First-principles data

1. Rh(cyclo[CCHCHCHCH]) adsorbed on Al/Rh-terminated RhAl(110): r2SCAN+rVV10//rev-vdW-DF2 (remark: the same calculation in rev-vdW-DF2 missed its lab check) E_form (ref. Rh(s), CH4(g), H2(g)) 6.92 eV